Ti5WAl2 (I4/mmm) by r2SCAN → maximum sphere-projected spin moment 1.09 μ_B
ScNb (P21/m) by r2SCAN → ε″ (interband, 3 eV) 17, ε″ (interband, 5 eV) 7.8